zinc titanium niobium oxide ZnTiNb2O8 (space group P2, No. 3); r2SCAN+rVV10; theoretical density: 5.40 g/cm³; energy relative to competing phases: 20 meV atom⁻¹; atomization energy per atom: 6.43 eV per atom
hcp zinc metal (space group P63/mmc, No. 194), without spin polarization; r²SCAN; theoretical density: 7.55 g/cm³; atomization energy per atom: 1.46 eV per atom; density of states at the Fermi level: 0.185 per eV per atom; vs experiment: Zn (P63/mmc): cohesive energy = 31.2 kcal/mol (298 K); Zn (hexagonal close-packed, P63/mmc): density = 7.14 g/cm³
Er2S3O12 (space group Pbcn, No. 60); HSE06; theoretical density: 3.79 g/cm³; energy relative to competing phases: -280 meV atom⁻¹; vs experiment: density = 3.678 g/cm³ (orthorhombic)
calcium cobalt carbide Ca4Co3C5 (space group P-1, No. 2); r²SCAN; theoretical density: 3.48 g/cm³; energy relative to competing phases: 60 meV atom⁻¹; atomization energy per atom: 5.18 eV per atom
hafnium aluminum silicide Hf4AlSi (space group I422, No. 97); r2SCAN+rVV10; theoretical density: 11.09 g/cm³; energy relative to competing phases: 12 meV atom⁻¹; atomization energy per atom: 6.45 eV per atom; density of states at the Fermi level: 0.62 per eV per atom
half-Heusler BiCuMg; GGA-PBEsol; theoretical density: 7.75 g/cm³; energy relative to competing phases: 0 meV atom⁻¹; density of states at the Fermi level: 0.18 per eV per atom
Zr2O(PO4)2 (space group Cmce); r2SCAN+rVV10; theoretical density: 3.75 g/cm³; energy relative to competing phases: -29 meV atom⁻¹; atomization energy per atom: 6.56 eV per atom
Ga4Bi3As (space group I-42m); r2SCAN+rVV10; theoretical density: 7.02 g/cm³; atomization energy per atom: 2.93 eV per atom; density of states at the Fermi level: 0.01 per eV per atom
NiPdSn4 (space group P4/mmm); r²SCAN; theoretical density: 8.28 g/cm³; energy relative to competing phases: 14 meV atom⁻¹; atomization energy per atom: 3.86 eV per atom; density of states at the Fermi level: 0.37 per eV per atom
double perovskite NbScBa2O6; r²SCAN; theoretical density: 6.04 g/cm³; energy relative to competing phases: -88 meV atom⁻¹; atomization energy per atom: 6.58 eV per atom
dysprosium nickel rhenium oxide Dy2NiReO6 (space group P21/c, No. 14); r2SCAN+U; theoretical density: 9.62 g/cm³; energy relative to competing phases: 56 meV atom⁻¹
intermetallic Ba2LaPt (space group P4/nmm, No. 129); vdW-DF3-opt2; theoretical density: 5.90 g/cm³; energy relative to competing phases: 29 meV atom⁻¹; density of states at the Fermi level: 1.24 per eV per atom